{"compound": "Au3YS3", "space_group": "Fddd, no. 70", "method": "r2SCAN+rVV10", "enthalpy of formation [eV/atom]": -0.84}
{"compound": "CoMo2As3", "space_group": "R-3m, no. 166", "method": "r2SCAN+rVV10", "enthalpy of formation [eV/atom]": -0.14}
{"compound": "Be4CuO5", "space_group": "P42/mmc, no. 131", "method": "r2SCAN+U", "enthalpy of formation [eV/atom]": -2.58}
{"compound": "RuGaO3", "space_group": "P-1, no. 2", "system": "without spin polarization", "method": "r²SCAN", "enthalpy of formation [eV/atom]": -1.43}
{"compound": "C14H6N6Se", "space_group": "P-1, no. 2", "method": "r2SCAN+D4", "enthalpy of formation [eV/atom]": 0.16}
{"compound": "Rb5ZnGeBr3", "space_group": "P-62m", "method": "r²SCAN", "enthalpy of formation [eV/atom]": -1.07}
{"compound": "In4C4PH12ClF12", "space_group": "R3m, no. 160", "method": "r²SCAN", "enthalpy of formation [eV/atom]": -1.45}
{"compound": "Ni3VP3", "space_group": "C2/c, no. 15", "method": "r2SCAN+rVV10", "enthalpy of formation [eV/atom]": -0.59}